[r2SCAN+rVV10] Ba2F2Te(101) surface (space group I4/mmm), Ba-terminated, with F beneath: mean of the two principal surface stresses (tension positive) = -0.1 N/m
[r²SCAN] FeGe3Mn2(001) surface (space group Cmmm), Mn2FeGe-terminated, with 2 Ge beneath: electron work function = 4.74 eV
[r²SCAN] O6PbTi2(001) surface (space group C2/m), O-terminated, with Ti beneath, from the bulk band edges: ionization energy = 7.49 eV
[r²SCAN] BaCa4Cu2N4(100) surface (space group P4/ncc), terminated by half a plane of Ba, with CaN beneath: mean of the two principal surface stresses (tension positive) = 0.5 N/m
[r2SCAN+rVV10 with HSE06 band edges] LiSTl (space group P4/nmm), point defect Tl_i, under the most favorable growth conditions for the defect (remark: further charges may be stable): formation energy for EF in the middle of the band gap = 0.71 eV
[r²SCAN] Ag4CuF5(110) surface (space group I4/m), terminated by half a plane of F, with CuF beneath and, on the other side, terminated by half a plane of F, with Ag beneath: mean surface excess energy per unit area = 0.57 J/m^2, mean surface stress (fxx + fyy)/2 (tension positive) = 0.0 N/m
[r2SCAN with HSE06 band edges] Au3Sb4Y3 (space group I-43d), point defect V_Sb, under the most favorable growth conditions for the defect (remark: further charges may be stable): formation energy for EF in the middle of the band gap = 2.03 eV
[r2SCAN with HSE06 band edges] Ba2NdO6Sb (space group R-3), point defect F_O (remark: 4f levels left out): (-/+) transition level above the valence band = 4.17 eV, (-/+) transition level below the conduction band = 1.55 eV
[r²SCAN] C14 Co2Ta(0001) surface (space group P6_3/mmc), terminated by 3 Co, with Ta beneath and, on the other side, Ta-terminated, with Co beneath: mean surface excess energy per unit area = 2.87 J/m^2, mean surface stress (fxx + fyy)/2 (tension positive) = 1.8 N/m
[r²SCAN] Ca5Ir3O12 (space group P-62m), dilute Al solute (remark: it replaces Ir): dissolution energy at saturation = 0.64 eV, volume difference relative to the pure host = -3.2 Å³ per solute atom
[r²SCAN] Ba3InO9Ru2 (space group P6_3/mmc), In and Ru on each other's sites, charge: 0: antisite pair formation energy (nearby sites) = 0.99 eV
[r²SCAN] N4Ti2Zr (space group Cmcm), Ti and Zr on each other's sites, charge: 0: antisite pair formation energy (nearby sites) = 1.19 eV